{"compound": "orthorhombic Rh5Pb3", "space_group": "Cmmm, No. 65", "method": "r²SCAN", "electronic DOS in a window of about ±0.2 eV centered on the Fermi energy [states/eV per atom]": 0.579}
{"compound": "hexagonal PbHgSeTe", "space_group": "P-6m2, No. 187", "system": "same cell size and shape as SnHgSeTe", "method": "HSE06", "electronic DOS in a window of about ±0.2 eV centered on the Fermi energy [states/eV per atom]": 0.115}
{"compound": "rhombohedral Hf2B", "space_group": "R3m, No. 160", "method": "vdW-DF3-opt2", "electronic DOS in a window of about ±0.2 eV centered on the Fermi energy [states/eV per atom]": 0.588}
{"compound": "cubic BaAgZn2", "space_group": "Fm-3m, No. 225", "method": "optB88-vdW", "electronic DOS in a window of about ±0.2 eV centered on the Fermi energy [states/eV per atom]": 0.843, "average band velocity magnitude at E_F [10⁵ m/s]": 4.394}